With HSE06 hybrid DFT, we obtain for LiP7 in I41/acd, No. 142 a theoretical Eg (direct) of 2.42 eV and a theoretical band gap including spin-orbit coupling of 2.39 eV.

With r2SCAN meta-GGA, we obtain for TlC4O2F2 in P-1 an energy offset between the first and second valence bands of 0.02 eV.

Calculations on InCrO4 in Cmcm, No. 63 with r2SCAN+U yield an enthalpy of formation of -1.78 eV per atom.

Calculations on CoNSe in C2/m, No. 12 with r2SCAN+rVV10 yield a partial DOS of Co 3d states at EF per eV and Co atom of 0.80, a partial DOS of N 2p states at EF per eV and N atom of 0.004 and a partial DOS of Se 4p states at EF per eV and Se atom of 0.43.

With r2SCAN meta-GGA, we obtain for SrPt2SbAs in P4/nmm, No. 129 a DOS at the Fermi level (SOC included) of 0.55 per eV per atom.

Calculations on beta-beryllium oxide with r2SCAN meta-GGA yield an average electron effective mass of 0.59 mₑ.

With r2SCAN meta-GGA, we obtain for Co3Ru in P-6m2, No. 187 a plasma energy of 5.28 eV, an RMS Fermi velocity of 4.48 ×10⁵ m/s, a resistivity–mean free path product (ρλ) of 8.26 ×10⁻¹⁶ Ω m², a min. plasma freq. of 2.26 eV, a maximum Drude plasma frequency of 6.26 eV and a resistivity scaling figure of merit ρλ for the best axis of 5.97 ×10⁻¹⁶ Ω m².

Calculations on Fr3Rb2(O2)4 in C2/m, No. 12 with r2SCAN+rVV10 yield a DOS at the Fermi level (SOC included) of 0.62 per eV per atom.

Calculations on Zn2GaPN4 in I-4, No. 82 with r2SCAN meta-GGA yield a second-order elastic constant C11 of 298 GPa, a second-order elastic constant C12 of 141 GPa, a second-order elastic constant C13 of 160 GPa, a second-order elastic constant C33 of 284 GPa, a second-order elastic constant C44 of 156 GPa and a second-order elastic constant C66 of 138 GPa.

Calculations on La3Cu2Ga9 in Immm, No. 71 with r2SCAN meta-GGA yield a maximum ρλ over the transport axes of 24.0 ×10⁻¹⁶ Ω m².

Calculations on Y2PtZn16 in R3m, No. 160 with r2SCAN meta-GGA yield an average QTAIM charge of Y of 1.65 e, an average QTAIM charge of Pt of -1.20 e and an average QTAIM charge of Zn of -0.13 e.

With r2SCAN+U, we obtain for CoSn2V3(PO4)6 in P1, No. 1 a VBM offset between the two spin channels of 0.29 eV and a spin splitting between the conduction band edges of 0.83 eV.

Calculations on BaMnF6 in R-3 with r2SCAN + SOC yield a MAE per unit volume of -0.022 MJ/m³, a magneto-crystalline anisotropy energy E_MCA of -0.016 meV per magnetic atom and a net spin magnetization of 0.30 T.

With r2SCAN meta-GGA, we obtain for V11Fe in Immm, No. 71 an iron site moment of -1.58 μ_B.

With r2SCAN meta-GGA, we obtain for NiInCr4S8 in F-43m a total magnetic moment per atom of 0.00 μB per atom.

Calculations on ScFe2Ga in Pmma, No. 51 with r2SCAN meta-GGA yield a partial DOS of Sc 3d states at EF per eV and Sc atom of 0.66, a partial DOS of Fe 3d states at EF per eV and Fe atom of 0.49, a partial DOS of Ga 4s states at EF per eV and Ga atom of 0.045 and a partial DOS of Ga 4p states at EF per eV and Ga atom of 0.31.